Calculated properties

* Au3GeSb in P-1, No. 2, (010) surface, 12.4 Å film: HSE (remark: doubtful: it includes the strain energy of another functional's geometry) surface energy per unit area 0.37 J/m2
* RbAgO2 in Cmcm, (100) surface, 11.6 Å film: MACE-MPA-0+D3(BJ) (machine-learned potential) surface energy per unit area 0.36 J/m2
* AlZn2Pd6La3 in P-3m1, No. 164, (10-10) surface, 14.7 Å film: PET-OMAD-S (machine-learned potential) surface energy per unit area 0.75 J/m2
* In4P3As in R3m, No. 160, (11-20) surface, 6.3 Å film: PBEsol+D3(BJ) (remark: doubtful: it includes the strain energy of another functional's geometry) surface energy per unit area 0.93 J/m2
* PdPt2Fe3 in P2/m, No. 10, (001) surface, 6.5 Å film: PET-OMat-S (machine-learned potential) surface energy per unit area 1.70 J/m2
* AlCaSiN3 in P21, No. 4, (100) surface, 14.7 Å film: LDA (remark: doubtful: it includes the strain energy of another functional's geometry) surface energy per unit area 1.71 J/m2
* Sr2PbGe2 in Cmmm, (100) surface, 8.1 Å film: MACE-MPA-0 (machine-learned potential) surface energy per unit area 0.59 J/m2
* GaPt2Zr2 in C2/c, No. 15, (010) surface, 5.6 Å film: GGA-PBEsol surface energy per unit area 1.86 J/m2
* L12 Pt3Ti in Pm-3m, No. 221, (311) surface, 7.1 Å film: LDA (remark: doubtful: it includes the strain energy of another functional's geometry) surface energy per unit area 2.65 J/m2
* Ti4TaN4 in I4/m, (100) surface, 10.0 Å film: WC (remark: doubtful: it includes the strain energy of another functional's geometry) surface energy per unit area 2.65 J/m2
* Au2BaGeTe4 in I222, No. 23, (010) surface, 4.0 Å film: optPBE-vdW (remark: doubtful: it includes the strain energy of another functional's geometry) surface energy per unit area 0.26 J/m2
* MnFe3Ni in I4mm, (110) surface, 7.9 Å film: r²SCAN (remark: doubtful) surface energy per unit area 2.05 J/m2
* Ga2In3As3Sb2 in Imm2, No. 44, (100) surface, 4.3 Å film: SOGGA (remark: doubtful: it includes the strain energy of another functional's geometry) surface energy per unit area 0.44 J/m2
* Ga2Co3V in P4/mmm, No. 123, (101) surface, 10.4 Å film: vdW-DF2 (remark: doubtful: it includes the strain energy of another functional's geometry) surface energy per unit area 1.54 J/m2
* CdTlSb in Pnma, No. 62, (010) surface, 7.4 Å film: vdW-DF-C09 (remark: doubtful: it includes the strain energy of another functional's geometry) surface energy per unit area 0.51 J/m2
* InSc2N3 in C2/c, No. 15, (010) surface, 14.4 Å film: r²SCAN surface energy per unit area 2.28 J/m2
* Fe4MoTa in P-3m1, No. 164, (10-10) surface, 4.0 Å film: GGA-PBEsol surface energy per unit area 3.37 J/m2
* NiPd2Ge4 in R-3m, No. 166, (10-11) surface, 9.9 Å film: PET-OMat-S (machine-learned potential) surface energy per unit area 0.65 J/m2
* Bi2SbTe in R-3m, No. 166, (11-20) surface, 11.5 Å film: GGA-PBEsol surface energy per unit area 0.34 J/m2
* In5PAs3Sb in Imm2, (010) surface, 8.7 Å film: LDA (remark: doubtful: it includes the strain energy of another functional's geometry) surface energy per unit area 0.61 J/m2
* TiHf2N in Immm, No. 71, (010) surface, 10.2 Å film: r²SCAN surface energy per unit area 2.01 J/m2
* CsKCd2Sb2 in P-3m1, (11-20) surface, 4.8 Å film: PBEsol+D3(BJ) (remark: doubtful: it includes the strain energy of another functional's geometry) surface energy per unit area 0.48 J/m2
* CoSb2-type RhP2, (100) surface, 5.3 Å film: SCAN+rVV10 (remark: doubtful: it includes the strain energy of another functional's geometry) surface energy per unit area 1.46 J/m2
* Al2Si2O7 in P21/c, (010) surface, 9.3 Å film: N12-SX (remark: doubtful: it includes the strain energy of another functional's geometry) surface energy per unit area 1.16 J/m2